| formula | space group | case | method | remark | result |
|---|---|---|---|---|---|
| ClIPSbSr4 | P2/m | - | PET-MAD-S 1.6 (machine-learned potential) | - | compression modulus 28 GPa |
| CuPd2Pt | Cmcm | (001) slab, thickness t = 9.6 Å | hybrid DFT (HSE06) | doubtful | DOS near E_F (about ±0.2 eV) 0.788 states/eV per atom |
| AlGa2LaMg | I-4m2 | - | DFT (PBEsol) | - | lowest ω_opt(Γ) (< 0 if imaginary) 88.47 cm-1 |
| AuCo2CuNiPt3 | P-1 | - | PBEsol+DMFT | - | maximum PM-phase persistent d-shell moment 1.609 μB; largest unscreened (instantaneous) d-shell local moment 1.886 μB; quasiparticle mass enhancement factor m*/m_b 3.888 |